Formula & Space group & Theory & Remark & Formation energy from the elements [eV per atom] \\
\hline
Ba$_{6}$Zn$_{2}$HgIn$_{3}$ & Immm & optB88-vdW & doubtful: it includes the strain energy of another functional's geometry & -0.4 \\